Computed values

| crystal | space group | system | functional | remark | result |
|---|---|---|---|---|---|
| Al2WO6 | P-31m, #162 | V_Al⁰, 27-atom cell | r2SCAN+SOC | - | total spin moment m_s of the cell 3.001 μ_B; maximum spin magnetic moment on a single atom 0.445 μ_B; maximum absolute site-resolved orbital moment m_orb 0.006 μ_B |
| Rb2TaSCl5 | I4mm, #107 | Sb_S, 1 in 4 | r2SCAN-L | - | total spin moment m_s of the cell 1 μ_B; maximum spin magnetic moment on a single atom 0.322 μ_B |
| RuTlF6 | R-3, #148 | Ti_Ru, 1 in 4 | r2SCAN+rVV10 | - | total spin moment m_s of the cell 8 μ_B; maximum spin magnetic moment on a single atom 1.762 μ_B |
| ScMn6Sn6 | P6/mmm | Ge substituting for Sn (site 3 of 3), 1 in 18 | DFT (PBEsol) | - | total spin moment m_s of the cell 37.14 μ_B; maximum spin magnetic moment on a single atom 2.278 μ_B |
| dizinc titanate (Zn2TiO4) | Imma, #74 | V_Ti⁰, 28-atom cell | r2SCAN meta-GGA | - | total spin moment m_s of the cell 4 μ_B; maximum spin magnetic moment on a single atom 0.678 μ_B |
| La2PdZnO6 | R-3, #148 | Pd_La⁰, 30-atom cell | r2SCAN meta-GGA | - | total spin moment m_s of the cell 1.001 μ_B; maximum spin magnetic moment on a single atom 0.561 μ_B |
| CrAsSe | P213, #198 | V_Cr⁰, 24-atom cell | TASK | - | total spin moment m_s of the cell 17.99 μ_B; maximum spin magnetic moment on a single atom 3.440 μ_B |
| GaAl5As3Sb3 | Pm, #6 | V_As⁰ (site 2 of 3), 24-atom cell | DFT-LDA | doubtful: the moment doesn't fit the electron count, so bands are partly filled on this k-mesh | total spin moment m_s of the cell 0.650 μ_B; maximum spin magnetic moment on a single atom 0.182 μ_B |